Compound; Theory; Elastic constant C11 [GPa]; Elastic constant C12 [GPa]; Elastic constant C13 [GPa]; Elastic constant C33 [GPa]; Elastic constant C44 [GPa]
hexagonal neodymium(III) phosphate; DFT (r2SCAN); 174; 62.5; 59.6; 251; 42.9